DFT results

crystal & space group & case & method & remark & min. optical phonon freq. at Γ (imag. as negative) [cm⁻¹] \\
\hline
Ta3Pd & Cmcm & - & PET-OMat-S (machine-learned potential) & - & 60.20 \\
MnTiVTe$_4$ & Cm & - & PET-OMat-S (machine-learned potential) & not the ground state & 61.11 \\
Hf2ZrTiN4 & Pmmm & - & PET-OMat-S (machine-learned potential) & - & 107.3 \\
titanium orthosilicate & P2$_1$ & - & SevenNet-0 (machine-learned potential) & - & 34.76 \\
CaSnBr$_4$ & C2/m & - & rev-vdW-DF2 & - & 31.67 \\
LuAgOSe & P4/nmm & - & GGA-PBEsol & - & 25.76 \\
TiPd$_3$Au$_2$ & Cmmm & - & GGA-PBEsol & - & 88.76 \\
Cd$_2$Si & Fm$\bar{3}$m & - & GGA-PBEsol & - & 103.4 \\
TiNbPb$_2$As$_2$ & P4mm & - & GGA-PBEsol & - & -41.81 \\
Ti$_3$B$_2$O & C2/m & - & GGA-PBEsol & - & 231.6 \\
C$_{16}$H$_{10}$ZnN$_4$O$_2$ & P$\bar{1}$ & 2 GPa & PET-OMAD-S+D3(BJ) (machine-learned potential) & - & -51.74 \\
La$_3$SnN$_2$ & I4/mmm & - & MACE-MPA-0 (machine-learned potential) & - & 57.18 \\